According to G0W0 from r2SCAN (with r2SCAN's spin-orbit coupling added), LiCa3AlAs2S2 in P21/c has a computed least direct gap by G0W0 with spin-orbit coupling of 2.70 eV and a computed excess of the least direct gap over the band gap by G0W0 with spin-orbit coupling of 0.00 eV.